Computed values

Compound; Symmetry; Case; Functional; Result
Sc2TiO5; Cmcm; temperature: 300; r2SCAN+U; c-axis lattice thermal conductivity at room temperature from the Boltzmann transport equation with r2SCAN+U 11.02 W/m·K
LuCuO2; R-3m, No. 166; temperature: 300; r2SCAN+U; "c-axis lattice thermal conductivity at room temperature from the Boltzmann transport equation with r2SCAN+U 24.94 W/m·K; relative increase in r²SCAN+U κph at room temperature with isotope scattering switched off 1.05 %"
double perovskite Ca2CoTaO6; -; temperature: 300; r2SCAN+U; c-axis lattice thermal conductivity at room temperature from the Boltzmann transport equation with r2SCAN+U 7.40 W/m·K
GaVO4 (gallium vanadate); Cmcm, No. 63; temperature: 300; r2SCAN+U; c-axis lattice thermal conductivity at room temperature from the Boltzmann transport equation with r2SCAN+U 11.04 W/m·K
LiAlTiO4; P4322, No. 95; temperature: 300; r2SCAN+U+rVV10; c-axis lattice thermal conductivity at room temperature from the Boltzmann transport equation with r2SCAN+U 9.18 W/m·K